DFT results

Crystal  Symmetry  Case  Functional  Remark  Formation energy [eV]
auricupride (AuCu3)  -  neutral N interstitial (N_i), 32-site supercell, μ_Au at the Au-rich limit  SCAN  doubtful: it includes the strain energy of another functional's geometry  1.41
InGa2Sb3  Cm  neutral Ga-on-Sb antisite (next to 2 Ga and 2 In), 30-atom cell, from the pure elements  DFT (PBE)  doubtful  1.05
C2NbSi  R3m  neutral Nb vacancy (V_Nb), 28-atom supercell, elemental reference states  DFT (PBE)  -  3.26
ordered InP0.6As0.2Sb0.2  Cm  neutral In interstitial (In_i), 30-atom supercell, elemental reference states  DFT (PBE)  -  2.03
ordered Ta0.8Nb0.2C  R-3m  neutral C vacancy (V_C) (site 1 of 3), 40-atom supercell, elemental reference states  PET-OMAD-S (machine-learned potential)  -  0.21
NiS  P42/mmc  neutral Ni antisite on the S site (Ni_S), 32-site supercell, μ_S at the S-rich limit  DFT (PBE)  -  3.17
ordered In0.5Ga0.25Al0.25P  Cm  neutral P vacancy (V_P) (site 5 of 8), 32-atom supercell, elemental reference states  r2SCAN+rVV10  doubtful: it includes the strain energy of another functional's geometry  2.58
Al7Ni  P-1  neutral Al vacancy (V_Al) (next to 11 Al and 1 Ni), 32-site supercell, μ_Al at the Al-rich limit  DFT (PBEsol)  -  0.61